DFT results

With r2SCAN+rVV10, from the elastic constants, we obtain for Ba3ScTe2Se3 (P63/mcm) a longitudinal sound speed of a polycrystal of 3.29 km/s, a shear sound speed of a polycrystal of 1.81 km/s and a Debye temperature from the elastic constants of 189 K.
With r2SCAN, from the elastic constants, we obtain for Zn2GeO4 (I-42d) a longitudinal sound speed of a polycrystal of 5.78 km/s, a shear sound speed of a polycrystal of 2.75 km/s and a Debye temperature from the elastic constants of 397 K.